Crystal & Functional & Remark & Result \\
\hline
PtTe2 on PtSSe & r2SCAN+rVV10 with HSE06 band edges & this method failed a lab check: barrier for holes & VBO (PtSSe − PtTe₂) -1.40 eV \\
Fd-3m ZrW2(100) on Fm-3m MnS(100) & r2SCAN+rVV10 & this method failed a lab check: work of separation & ideal work of separation 3.32 J/m2 \\